Simulation summary

Formula	Symmetry	Case	Theory	Remark	Hole conductivity effective mass (directional harmonic mean) [m₀]
K2PdC2	P-3m1	-1.5% biaxial strain in the (10-10) plane	WC	doubtful	0.677